DFT results

[r²SCAN] PtAl2 (Fm-3m), fluorite-type structure, under a constant hydrostatic pressure of 8 GPa, in tension along [111], other stresses relaxed, stress and strain counted from the hydrostatic state (remark: past the first instability in r2SCAN): bond distance r_Pt–Al (bond with the largest elongation, ε_tensile = 37.5%) = 3.271 angstrom